DFT results

At the r2SCAN level, BeSiZr [P63/mmc, No. 194] (-1.5% isotropic strain within the (10-10) plane) shows an energy relative to the unstrained cell of 6.571 meV/atom and a mean in-plane stress, positive in tension of -4.950 GPa.